Q: What does HSE06 give for interstitial H near the interface of SiO2 on 4H-SiC(1-100) (1.8 Å into the 4H-SiC from interface 2, bonded to 1 Si at charge +1, bonded to 1 Si at charge -1) (remark: one site in one model; includes a wider rearrangement of the stack; involves a charge that breaks a bond of the interface's own; the defect moves or rebonds away from this site; this method missed its lab check)?
A: The optical transition level for charge 0 → -1 above E_V of 4H-SiC is 2.72 eV, the reorganisation energy released in charge state -1 after vertical charge transition from 0 is 0.69 eV, the optical transition level for charge -1 → 0 above E_V of 4H-SiC is 1.30 eV, the reorganisation energy released in charge state 0 after vertical charge transition from -1 is 0.73 eV and the configuration-coordinate difference ΔQ between the 0 and -1 charge states is 1.8 amu^½ Å.